DFT results

Lu2Zn17 [R-3m] was studied in r2SCAN, where its bulk modulus B equals 98 GPa.